Calculated properties

1. a-SiO₂ (4.1 OH/nm²), band of the twist of CH2 bonded to two C (mixed with the rock of CH3 bonded to C; bend of CH bonded to two C and Ru; one mode per cell) at the reacting site before the step O-H* + O-Ru(EtCp)* → (O)2Ru* + EtCpH (earlier: Ru(EtCp)(dmpd) binds at O-H and loses dmpd as Hdmpd; dmpd = 2,4-dimethylpentadienyl), 1.5 nm² supercell: r2SCAN+rVV10 (remark: not checked against measurements; one small patch, and a learned potential made the glass) absolute IR intensity A per cell (E-field perpendicular to the surface) 0.1 km/mol
2. β-Si₃N₄(0001) functionalized with NH₂ at 6.0/nm² and NH at 6.0/nm², band of the skeletal bend at Si bonded to C, N and two O (mixed with the skeletal bend at C bonded to two C and Si; skeletal bend at CH bonded to two C; the 2nd highest in wavenumber of 3 such; one mode per cell) at the reacting site after the step N-H* + SiPh(OMe)3 → N-SiPh(OMe)2* + MeOH, 1.5 nm² supercell: r2SCAN+rVV10 (remark: not checked against measurements; the product may have lower forms; less sure, as it couples to atoms that were held) absolute IR intensity A per cell (E-field perpendicular to the surface) 37 km/mol
3. adsorbate-free Ru(0001), band of the bend of CH bonded to two C, Pt and Ru (mixed with the C-C stretch of CH bonded to two C, Pt and Ru; the 5th highest in wavenumber of 8 such; 2 modes per cell) at the reacting site after the step Pt(MeCp)Me3 → C9H15Pt* + H* (Pt(MeCp)Me3 dissociates at a C-H bond of the ring's methyl), 1.0 nm² supercell: PBEsol (remark: not checked against measurements; the product may have lower forms) absolute IR intensity A per cell (E-field perpendicular to the surface) 2.5 km/mol
4. clean Si(001)-2×1, band of the Si-B stretch of BH2 bonded to Si and Sn (one mode per cell) at the reacting site after the step BH3(g) → BH2* + H* (at the two atoms of one dimer (bare Si and bare Sn)), 2.4 nm² cell: rev-vdW-DF2 (remark: not checked against measurements; the product may have lower forms) absolute IR intensity A per cell (E-field perpendicular to the surface) 0.4 km/mol
5. bare Mo(110), band of the antisymmetric N-C stretch of CH3 bonded to N (mixed with the rock of CH3 bonded to N; one mode per cell) at the reacting site before the step NMe2* → NMe* + CH3* (earlier: NMe2 is adsorbed alone), 1.1 nm² cell: PBEsol (remark: not checked against measurements) absolute IR intensity A per cell (E-field perpendicular to the surface) 0.0 km/mol
6. OH-terminated 4H-SiC(0001) (one OH per surface Si atom), band of the bend of OH bonded to Mo and Si (the lower in wavenumber of 2 such; one mode per cell) at the reacting site after the step O-H* + MoO2Cl2 → O-MoO2Cl* + HCl, 1.0 nm² supercell: PBEsol (remark: not checked against measurements; an idealized termination; the product may have lower forms) absolute IR intensity A per cell (E-field perpendicular to the surface) 23 km/mol
7. a-InGaZnO₄ (6.9 OH/nm²), band of the bend of OH bonded to Ga (mixed with the bend of OH bonded to two Zn; the higher in wavenumber of 2 such; one mode per cell) at the reacting site after the step O-H* + AlMe3 → O-AlMe2* + CH4, 1.2 nm² supercell: rev-vdW-DF2 (remark: not checked against measurements; one small patch, and a learned potential made the glass; the product may have lower forms) absolute IR intensity A per cell (E-field perpendicular to the surface) 2.2 km/mol
8. hydroxylated monoclinic HfO₂(1̄11) slab carrying 2.3 bridging and 2.3 terminal OH groups per square nanometer, band of the O-H stretch of hydrogen-bonded OH bonded to two Hf (the lower in wavenumber of 2 such; one mode per cell) at the reacting site before the step O-H* + O-MoO2Cl* → (O)2MoO2* + HCl (earlier: MoO2Cl2 binds at O-H and loses Cl as HCl), 1.3 nm² supercell: PBEsol (remark: not checked against measurements; other bonds also changed, which the equation doesn't show) absolute IR intensity A per cell (E-field perpendicular to the surface) 27 km/mol
9. adsorbate-free Al(111), band of the Al-Cl stretch of Cl bonded to Al (one mode per cell) at the reacting site after the step MoCl5 → MoCl4* + Cl*, 1.1 nm² supercell: PBEsol (remark: not checked against measurements; the product may have lower forms) absolute IR intensity A per cell (E-field perpendicular to the surface) 10 km/mol
10. bare Rh(111), band of the symmetric C-H stretch of CH3 bonded to Al and Rh (one mode per cell) at the reacting site before the step Cl* + AlMe2* → AlMe2Cl (earlier: AlMe2Cl monomer dissociates at its bond to Cl), 1.0 nm² cell: rev-vdW-DF2 (remark: not checked against measurements) absolute IR intensity A per cell (E-field perpendicular to the surface) 2.4 km/mol
11. hydroxylated α-Al2O3(0001), with 15.3 bridging OH per nm², band of the bend of OH bonded to two Al (the highest in wavenumber of 3 such; 2 modes per cell) at the reacting site after the step Ru(dmbd)(CO)3 → Ru(dmbd)(CO)2* + CO (dmbd = 2,3-dimethylbutadiene), 1.4 nm² cell: rev-vdW-DF2 (remark: not checked against measurements; the product may have lower forms) absolute IR intensity A per cell (E-field perpendicular to the surface) 5.0 km/mol
12. bare InP(110), band of the In-O stretch of O bonded to In and Mo (one mode per cell) at the reacting site after the step MoO2Cl2 → MoO2Cl* + Cl*, 1.5 nm² cell: PBEsol (remark: not checked against measurements; the product may have lower forms; rough, from few k-points) in-plane infrared intensity Ix + Iy per cell 24 km/mol